Calculated properties

Calculations on vanadium (V, which isn't a vacancy) on B's site in BN in F-43m (charge +1, spin 1/2, about D2d symmetry, nucleus: B with 4 N at 1.56 to 1.57 Å, 3.62 Å from the atom with the most spin, mean of 4 alike) with r2SCAN on HSE06 geometries yield an e²qQ/h for ¹¹B of -0.12 MHz and a net unpaired spin inside the atomic Voronoi polyhedron of 0.000 electrons.